Simulation summary

Within DFT (r2SCAN), Pr$_5$In$_2$As$_4$ (I4/mmm) is found to have a density of 6.59 g/cm³, an energy above competing phases of 31 meV/atom and a states at Fermi level of 0.21 per eV per atom. Within DFT (r2SCAN), the (111) facet of Ba$_4$Ag$_3$Si$_{20}$ clathrate is found to have a surface energy of 0.8 J/m². Bi$_2$Zr$_9$N$_6$ (P$\bar{6}$2m) was studied in DFT (r2SCAN), where its bulk modulus equals 153 GPa. Sr5TeSe4 (R-3m) was studied in r2SCAN+rVV10, where its shear modulus equals 29 GPa and its Young's modulus equals 72 GPa. The (110) surface of Ta3Au2 (I4/mmm) was studied in r2SCAN+rVV10, where its surface energy equals 2.4 J/m². BaSr$_8$CaBe$_4$Ti$_2$N$_{12}$ (P4/nmm) was studied in DFT (r2SCAN), where its density equals 4.22 g/cm³ and its cohesive energy equals 4.74 eV/atom. Within DFT (r2SCAN), the (001) facet of Y$_3$Pt$_4$Al$_7$ (C2/m) is found to have a surface energy of 1.4 J/m². NaCaHO (Pm) (start: r²SCAN) was studied in GW (G0W0 from r2SCAN), where its calculated band gap equals 6.4 eV.